Simulation summary

Nb4AlC3 MAX phase / r2SCAN, from the Fermi surface / mean plasma frequency: 3.08 eV
hexagonal Li2Rh in P6/mmm / DFT (PBE) / formation enthalpy: -0.15 eV atom⁻¹
rhombohedral Sr2Pd3Pt in R-3m / r2SCAN meta-GGA / D_calc: 9.49 g cm⁻³ / decomposition energy (negative if stable): -2 meV per atom / cohesive energy (E_coh): 4.33 eV atom⁻¹ / total DOS at the Fermi energy: 0.48 per eV per atom
trigonal Al4Sb2O9 in P321 / r2SCAN meta-GGA / D_calc: 4.33 g cm⁻³ / decomposition energy (negative if stable): 13 meV per atom / cohesive energy (E_coh): 5.68 eV atom⁻¹